Simulation summary

We ran PBEsol on a substitutional Hg impurity at the Al site in B2 iron monoaluminide (with 12.5% mercury) and found that its density of states within about 0.4 eV of the Fermi level is 1.123 states/eV per atom, its spin polarisation near the Fermi level is -57.59 %, its net spin moment of the cell is 6.602 μB and its largest spin moment on one atom is 0.868 μB.
When Zn [R-3m] is calculated with HLE17, the density of states within about 0.4 eV of the Fermi level is 0.271 states/eV per atom.